Calculated properties

Calculations on orthorhombic K2CuMnF6 (Cmmm) with r2SCAN+U yield a maximum on-site magnetic moment of 4.12 Bohr magnetons, a saturation magnetization of 0.00 T and an energy of the lowest non-ferromagnetic order relative to the ferromagnetic state of -3 meV per magnetic atom. With r2SCAN+rVV10, we obtain for tetragonal LiMn2AlTe4 (I-42m) a maximum on-site magnetic moment of 4.17 Bohr magnetons, a saturation magnetization of 0.00 T and an energy of the lowest non-ferromagnetic order relative to the ferromagnetic state of -376 meV per magnetic atom. Calculations on HgBeCrF4 (P4/n) with r2SCAN yield a maximum on-site magnetic moment of 2.88 Bohr magnetons, a saturation magnetization of 0.00 T and an energy of the lowest non-ferromagnetic order relative to the ferromagnetic state of -125 meV per magnetic atom. Calculations on triclinic K5Mo11O31 (P1) with r2SCAN+U (remark: the magnetic order is undecided) yield a maximum on-site magnetic moment of 0.93 Bohr magnetons, a saturation magnetization of 0.09 T and an unsigned degree of spin polarisation at EF of 17 %.